DFT results

| Crystal | Space group | Case | Method | Remark | Result |
|---|---|---|---|---|---|
| bare β-Si3N4(0001) | - | Si atom (in C6H17N2Si; bonded to 2 C and 2 N, and to N of the surface) of reacted SiMe2(NMe2)2 (split into C6H17N2Si (on N and Si) and H (on N)), coverage 0.67 per nm² | PBEsol ΔSCF on r2SCAN+rVV10 geometries | not checked against measurements; the surface is metastable, as it has a lower form; other products may be lower | ΔBE(Si 2p3/2) relative to Si bound to 2 N and 2 C in BDMADMS vapor 1.61 eV |
| HfO2 | Pca21 | La on Hf's site next to interstitial H, charge -1, spin 1/2, about C1 symmetry, nucleus: La with 8 O at 2.26 to 3.02 Å and 1 H at 2.34 Å, part of the defect, 2.34 Å from the atom with the most spin | DD-PBE0 on HSE06 geometries | this charge is never the stable one; the electron may be partly the host's own; the isotropic part lacks core polarization | ¹³⁹La isotropic hyperfine coupling constant -8.42 MHz; ¹³⁹La dipolar hyperfine term A_dip (A∥ = A_iso + 2A_dip) 4.20 MHz |
| zinc-blende CdTe | F-43m | vacancy of Te next to interstitial H, charge +1 | r2SCAN | - | 4-atom average of the Te net atomic charge (Bader) at 5.1 Å from the defect center -0.58 e |
| tetragonal rutile tin dioxide | - | Zn atom occupying a Sn lattice site, q = +1, S = 3/2, approximate Cs symmetry | PBEsol on HSE06 geometries | a lower, rearranged state exists; not a gapped ground state in this method | integrated spin density summed over all O sites 3.01 electrons; integrated spin density summed over all Sn sites -0.06 electrons; integrated spin density summed over all Zn sites 0.06 electrons |
| interstitial H near the interface of Al2O3 on Al0.25Ga0.75N(0001) | - | 5.1 Å into the amorphous Al2O3 from interface 1, the Ga face, (0001), of Al0.25Ga0.75N against Al2O3, bonded to 1 O at charge +1, bonded to 2 Al at charge -1 | HSE06 | one site in one model; the H stays a proton, with its electrons on the stack's own atoms; this method missed its lab check | Fermi contact coupling of 27Al at the atom carrying the most spin, charge state 0 622.1 MHz |
| h-boron nitride | - | C atom occupying a B lattice site next to a Si atom occupying a B lattice site, at the measured lattice, charge +1, spin 1/2, about C1 symmetry, nucleus: N with 3 B at 1.45 Å, 3.0 Å from the atom with the most spin | HSE06 | - | a_iso(¹⁴N) 16.1 MHz; ¹⁴N dipolar HFCC A_dip (A∥ = A_iso + 2A_dip) 4.32 MHz; ¹⁴N NQCC -0.05 MHz; Voronoi spin population of the atom 0.092 electrons; N_s↑ − N_s↓ in the atom's PAW sphere 0.006 electrons; p contribution to the site's PAW-sphere spin magnetisation 0.051 electrons |
| α-cristobalite SiO2 (101) with 4.9 Q3 silanols/nm², after 2.5 HF/nm² was added | - | one impact of a neutral 50 eV Ar atom, incidence normal to the surface, impact site 0.1 Å from the uppermost Si atom, passing 0.65 Å from F sitting 0.4 Å above the top and 0.10 Å from Si sitting 1.1 Å below the top, target at 0 K, taken at the strongest force on the projectile | r2SCAN molecular dynamics | the total energy wasn't well conserved; one trajectory, not a mean | projectile KE 27.06 eV |
| amorphous In-Ga-Zn oxide (In:Ga:Zn = 1:3:2) | - | O atom (bonded to 1 Ga and 2 Zn; 3.50 Å from the defect) at an O vacancy holding one H (charge -1; as H on metal; the missing O was bonded to 2 Ga and 1 Zn; nearest metals Ga at 1.5 Å, Ga at 1.6 Å, Zn at 2.0 Å, Ga at 3.5 Å and Zn at 3.5 Å) | LAK on r2SCAN geometries | such values missed their lab check; a learned potential made the glass; metals trap two of the electrons, and in HSE06 such forms are almost never as stable as charge +1 | ¹⁷O QCC (C_Q) 4.23 MHz |
| gas-phase reaction Ti(OMe)3(SMe) → Ti(OMe)3 + SMe | - | - | PBE0-D3(BJ) | not checked against measurements | reaction entropy ΔS_r (298 K, 1 bar) 172 J/(mol K) |
| third transition state in the aqueous cleavage of the Si-O bond of Si(OH)F2-OH by F⁻ | - | 3 further explicit waters, etchant at 1 mol/L, associative path; at this point: Si-O breaks and H transfer | ωB97M-V/SMD//B3LYP-D4 | - | WBI of the Si–O bond to the leaving group 0.36; central Si atomic charge (IAO) 2.00 e; IAO-derived partial atomic charge on the O being displaced -0.73 e |
| pristine molybdenum (110) substrate | - | surface Mo atom (bonded to 10 Mo, and to N of the adsorbate; 0.1 Å above the adsorbate-free surface's top heavy atom; one of 3 alike) beside intact adsorbed NH, θ = 0.89 nm⁻² | r2SCAN on r2SCAN+rVV10 geometries | - | ground-state partial charge on Mo from Bader analysis 0.28 e; Bader charge on core-ionised Mo, counting the hole's positive charge -0.17 e; highest minus lowest initial-state Mo 3d5/2 core-level shift (CLS) among like atoms 0.16 eV |
| monoclinic ZrO2 | P21/c | F on O's site next to Sc on Zr's site, charge +1, spin 1/2, on the O site with 3 Zr at a mean 2.09 Å, about C1 symmetry, nucleus: F with 2 Zr at 2.18 to 2.29 Å and 1 Sc at 2.19 Å, part of the defect, 2.79 Å from the atom with the most spin | HSE06 | in a test radical the isotropic part was over 25% off the all-electron value | ¹⁹F isotropic hfc constant 13.8 MHz; axial component b of the fluorine-19 hyperfine interaction (A∥ = a_iso + 2b) 14.8 MHz |
| HNMe2 adsorbed on fluorinated bixbyite In2O3(111), with 10.1 F per nm² | - | coverage 0.56 per nm², intact | r2SCAN+rVV10 | one of several forms of this termination | Bader net charge on the adsorbed molecule or its fragments 0.19 e; E_vac(after adsorption) − E_vac(before adsorption) -0.55 eV |
| a single Pt adatom on bare TaC(100) | - | - | r2SCAN+rVV10 | - | distance to the closest C atom at the energetically most favorable site 1.98 angstrom; elevation above the unadsorbed surface's outermost atom at the energetically lowest site 1.78 angstrom; net atomic charge from Bader analysis at the most stable site -0.58 e; size of the adatom's Hirshfeld spin moment at its lowest-energy binding site 0.00 Bohr magnetons |
| MoN (molybdenum mononitride) | Pnma, no. 62 | vacancy-mediated migration of Pd, on the Mo site, paired with a V_Mo, axes b < c < a | optB86b-vdW on r2SCAN geometries | not checked against measurements; the perfect host can distort, which makes this less sure; a structure wasn't relaxed in its final electronic state; activation energies built on it missed their lab check | activation energy for migration in the [010] direction 2.81 eV; upper-bound activation energy for migration in three dimensions 2.93 eV; maximum saddle-point energy of the dopant-moving jumps, with the lowest dopant–vacancy pair as zero 0.77 eV |
| product complex of the gas-phase protolysis Pt(CH3)3Cp + HBr → Pt(CH3)3Br + CpH | - | singlet state | ωB97X-D3(BJ) | - | Pt-C bond length (bond that breaks during the reaction) 2.50 angstrom; Mayer bond order of the reaction's scissile Pt–C bond 0.46; H-Br bond length (bond that breaks during the reaction) 5.21 angstrom; Mayer bond order of the reaction's scissile H–Br bond 0.00; Pt–Br distance (bond formed in the reaction) 2.51 angstrom; Pt-Br MBO (bond formed on reaction) 0.66 |